DFT results

According to r²SCAN+rVV10, EuTl$_2$P$_2$S$_7$ in P$\bar{1}$ has an abs(m$_{spin}$) on Eu (SOC) of 6.38 Bohr magnetons and a total spin moment M$_{spin}$ with spin–orbit coupling (SOC) of 5.98 μB per formula unit.
At the r²SCAN level, PtNiCo$_6$ in C2/m shows an abs(m$_{spin}$) on Ni (SOC) of 0.73 Bohr magnetons, an abs(m$_{spin}$) on Pt (SOC) of 0.35 Bohr magnetons and a total spin moment M$_{spin}$ with spin–orbit coupling (SOC) of 12.41 μB per formula unit.
At the r²SCAN level, In$_4$MnTlS$_8$ in R3m shows an abs(m$_{spin}$) on Mn (SOC) of 4.23 Bohr magnetons.
According to r²SCAN+U, LiPbNpBr6 in P-31c has an abs(m$_{spin}$) on Np (SOC) of 3.64 Bohr magnetons and a total spin moment M$_{spin}$ with spin–orbit coupling (SOC) of 3.88 μB per formula unit.